Simulation summary

Formula, Symmetry, Functional, CBM effective mass [m_e]
ilmenite-type MgGeO₃, R3̄, PBEsol, 0.33